First-principles data

1. La2FeAuN (P4/mmm): r²SCAN + spin-orbit coupling magnetic anisotropy constant 0.054 MJ/m³, magnetic anisotropy energy 0.036 meV per magnetic atom
2. TaNiRhGa (I-4m2): r²SCAN + spin-orbit coupling magnetic anisotropy constant 0.52 MJ/m³, magnetic anisotropy energy 0.18 meV per magnetic atom, magnetic anisotropy field 6.2 T, magnetic hardness parameter 3.84, bound on the energy product 9 kJ/m³
3. manganese distannide (Fddd): r²SCAN + spin-orbit coupling magnetic anisotropy constant 0.50 MJ/m³, magnetic anisotropy energy 0.20 meV per magnetic atom
4. BiCrGeO6 (P4_2nm): r²SCAN + spin-orbit coupling magnetic anisotropy constant -0.11 MJ/m³, magnetic anisotropy energy -0.068 meV per magnetic atom
5. Fe4NiRh3 (I4/mmm): r²SCAN + spin-orbit coupling magnetic anisotropy constant 0.33 MJ/m³, magnetic anisotropy energy 0.043 meV per magnetic atom, magnetic anisotropy field 0.45 T, magnetic hardness parameter 0.34, bound on the energy product 507 kJ/m³
6. LaFeRu (Imma): r²SCAN + spin-orbit coupling magnetic anisotropy constant 0.027 MJ/m³, magnetic anisotropy energy 0.0094 meV per magnetic atom
7. L10-ordered MnGa: r²SCAN + spin-orbit coupling magnetic anisotropy constant -0.58 MJ/m³, magnetic anisotropy energy -0.10 meV per magnetic atom; vs experiment: MnGa (L1_0, P4/mmm): magnetic anisotropy constant 2.17 MJ/m³ (perpendicular anisotropy, highest reported value)
8. Mn3FeIr4 (Pmmm): r²SCAN + spin-orbit coupling magnetic anisotropy constant 1.20 MJ/m³, magnetic anisotropy energy 0.20 meV per magnetic atom
9. ordered MnGa0.25Al0.75 (Pmmm): r²SCAN + spin-orbit coupling magnetic anisotropy constant 0.010 MJ/m³, magnetic anisotropy energy 0.0018 meV per magnetic atom
10. BaMnUO6 (P312): r²SCAN + spin-orbit coupling magnetic anisotropy constant 0.41 MJ/m³, magnetic anisotropy energy 0.37 meV per magnetic atom, magnetic anisotropy field 4.2 T, magnetic hardness parameter 2.93, bound on the energy product 12 kJ/m³
11. MnCo2ZnN (P4/mmm): r²SCAN + spin-orbit coupling magnetic anisotropy constant -0.95 MJ/m³, magnetic anisotropy energy -0.11 meV per magnetic atom
12. HfFeSb (P-62m): r²SCAN + spin-orbit coupling magnetic anisotropy constant 0.036 MJ/m³, magnetic anisotropy energy 0.012 meV per magnetic atom
13. CaFeCoGe2 (I-4m2): r²SCAN + spin-orbit coupling magnetic anisotropy constant -0.025 MJ/m³, magnetic anisotropy energy -0.0066 meV per magnetic atom
14. HfFeGe (I4/mmm): r²SCAN + spin-orbit coupling magnetic anisotropy constant -0.98 MJ/m³, magnetic anisotropy energy -0.29 meV per magnetic atom
15. CrMn3Rh12 (P4/mmm): r²SCAN + spin-orbit coupling magnetic anisotropy constant 0.62 MJ/m³, magnetic anisotropy energy 0.21 meV per magnetic atom
16. CoRh4Ga5 (P4/mmm): r²SCAN + spin-orbit coupling magnetic anisotropy constant 0.018 MJ/m³, magnetic anisotropy energy 0.015 meV per magnetic atom